Calculations on ScTi3Pt3AuGe4 (No. 25) with PBEsol yield a shear elastic modulus of 58 GPa and a Young's modulus of 154 GPa.